{"formula": "LaRh₃SiB", "sg": "Cmcm", "xc": "r2SCAN meta-GGA", "shortest Rh–B bond length [Å]": 2.06, "shortest Rh–Si bond length [Å]": 2.33, "shortest La–Rh bond length [Å]": 2.91}
{"formula": "Fr₂NbOCl₅", "sg": "I4mm", "xc": "r²SCAN+rVV10", "effective mass of electrons [m_e]": 2.10}
{"formula": "BaLaCoTaO6", "sg": "Cm", "xc": "r²SCAN+U", "VB1–VB2 splitting in the spin channel of the VBM [eV]": 0.07}
{"formula": "Hf₃FeRh₂", "sg": "P4/mmm", "xc": "r2SCAN meta-GGA", "magnitude of m_s(Fe) with SOC [Bohr magnetons]": 1.67, "magnitude of m_s(Rh) with SOC [Bohr magnetons]": 0.24, "net spin magnetisation including spin-orbit coupling [μB per formula unit]": 1.41}
{"formula": "MgTi₁₁O₂₀", "sg": "Cm", "xc": "r²SCAN+U", "elastic constant C44 [GPa]": 69.5, "elastic constant C55 [GPa]": 39.2, "elastic constant C66 [GPa]": 73.4, "elastic constant C15 [GPa]": 0.0, "elastic constant C25 [GPa]": 1.0, "elastic constant C35 [GPa]": 3.1}
{"formula": "Zr₂NiAl₃", "sg": "P6₃/mmc", "xc": "r2SCAN meta-GGA", "450 nm reflectance [%]": 49, "550 nm reflectance [%]": 52, "633 nm reflectance [%]": 53, "650 nm reflectance [%]": 53}
{"formula": "NiZn₂", "sg": "Pnma", "xc": "r2SCAN meta-GGA", "interband imaginary permittivity ε″ at 0.5 eV": 55, "interband imaginary permittivity ε″ at 0.75 eV": 39, "interband imaginary permittivity ε″ at 1 eV": 42, "interband imaginary permittivity ε″ at 1.25 eV": 38, "interband imaginary permittivity ε″ at 1.5 eV": 22, "interband imaginary permittivity ε″ at 2 eV": 14}
{"formula": "CsRb3Hg2Sn2", "sg": "Pm", "xc": "r2SCAN meta-GGA", "Cs 5p orbital occupancy per atom": 6.0, "normalized first moment of the occupied Cs 5p projected density of states about the VBM [eV]": -10.16, "Rb 4p orbital occupancy per atom": 6.0, "normalized first moment of the occupied Rb 4p projected density of states about the VBM [eV]": -12.79, "Hg 5d orbital occupancy per atom": 9.9, "normalized first moment of the occupied Hg 5d projected density of states about the VBM [eV]": -7.33}